Within DFT-r2SCAN, BaGa(BO$_{3}$)F$_{2}$ (space group P6$_{3}$/m, no. 176) is found to have a total magnetic moment per atom of 0.00 Bohr magnetons per atom.
KNiF$_{6}$ (space group R$\bar{3}$m, no. 166) was studied in r²SCAN+U, where its total magnetic moment per atom equals 0.12 Bohr magnetons per atom.
Within DFT-r2SCAN, TlSn$_{2}$F$_{5}$ (space group P3, no. 143) is found to have a total magnetic moment per atom of 0.00 Bohr magnetons per atom.
Within DFT-r2SCAN, LiTbO$_{2}$ (space group P1, no. 1) (remark: 4f moments left out) is found to have a total magnetic moment per atom of 0.00 Bohr magnetons per atom.
Within DFT-r2SCAN, BaCuNiO3 (space group P-1) (remark: the magnetic order is undecided) is found to have a total magnetic moment per atom of 0.00 Bohr magnetons per atom.
RbAlGe$_{2}$O$_{6}$ (space group C2, no. 5) was studied in r²SCAN+rVV10, where its total magnetic moment per atom equals 0.00 Bohr magnetons per atom.
Within DFT-r2SCAN, ximengite (BiPO$_{4}$) is found to have a total magnetic moment per atom of 0.00 Bohr magnetons per atom.
Within DFT-r2SCAN, K$_{2}$Mn$_{3}$S$_{4}$ (space group P2/c, no. 13) is found to have a total magnetic moment per atom of 0.00 Bohr magnetons per atom.